Simulation summary

LDA gives hexagonal HfNbN2 [P-6m2] a density of states within about 0.4 eV of the Fermi energy of 0.348 states/eV per atom.
PBE predicts that a neutral Fe vacancy in BaHfFe2Si2 [P4mm] (24-atom cell) has a density of states within about 0.4 eV of the Fermi energy of 0.789 states/eV per atom, a spin polarization ratio near the Fermi energy of -0.58 %, a total spin moment ms of the cell of 0.551 μ_B and a highest spin magnetic moment among all atomic sites of 0.234 μ_B.
LDA gives LiBeIrCu [F-43m] a density of states within about 0.4 eV of the Fermi energy of 0.260 states/eV per atom.
r2SCAN predicts that orthorhombic Ni6CuIn3Au2 [Pmm2] has a density of states within about 0.4 eV of the Fermi energy of 0.641 states/eV per atom.
PBE+D3(BJ) gives Cl substituting for Se (site 1 of 3) in HfSnSe3Te [P3m1] (16.7% Cl) a density of states within about 0.4 eV of the Fermi energy of 0.282 states/eV per atom.
r2SCAN gives the orthorhombic PtPdSi2 (100) surface [Pmn21] (slab thickness = 3.6 Å) a density of states within about 0.4 eV of the Fermi energy of 0.533 states/eV per atom.
r2SCAN predicts that a Va_Sn^× center (site 1 of 3) in trigonal SnGe [P3m1] (24-atom simulation cell) has a density of states within about 0.4 eV of the Fermi energy of 0.221 states/eV per atom.
vdW-DF-cx gives γ-TiCu a density of states within about 0.4 eV of the Fermi energy of 0.588 states/eV per atom.